Computed values

PBEsol gives RbCl3 [R-3m, No. 166] a static dielectric constant ε_0 of 7.

PBEsol gives Bi2LiK2RbCs2 [R3m, No. 160] (remark: doubtful) a static dielectric constant ε_0 of 16.

PBEsol gives Li2TlAsSe3S [Cm] (remark: doubtful) a static dielectric constant ε_0 of 15.

PBEsol predicts that K2HfZrO6 [Cm] has a static dielectric constant ε_0 of 12.

PBEsol gives RbCsS2 [Imm2, No. 44] a static dielectric constant ε_0 of 5.

r2SCAN gives Cd2Si2As3P [C2, No. 5] a static dielectric constant ε_0 of 13.